| Crystal | Symmetry | System | Method | Result | measured |
|---|---|---|---|---|---|
| tetragonal CuSe | P4/nmm | - | r2SCAN+rVV10 | unit-cell edge length a 3.742 Å; c 5.382 Å; theoretical density 6.279 g/cm³; mean nearest-neighbor separation 2.413 Å | CuSe (α, klockmannite, P63/mmc): density 6.03 g/cm³ (directly measured density) |
| Na2LaNdO4 | I-4m2 | +1% uniaxial strain along [110] | GGA-PBEsol | unit-cell edge length a 4.751 Å; c 11.00 Å; theoretical density 5.260 g/cm³; mean nearest-neighbor separation 2.381 Å; d$_{min}$(O–first shell) 2.347 Å; distance from oxygen to the furthest atom in its first coordination sphere 2.429 Å | - |